Calculated properties

orthorhombic Bi₂Se₂S in Pnma, orthorhombic, H interstitial
functional: r2SCAN+rVV10 with HSE06 band edges
(1+/1−) charge transition level above the VBM: 1.34 eV
(1+/1−) charge transition level below the CBM: 0.19 eV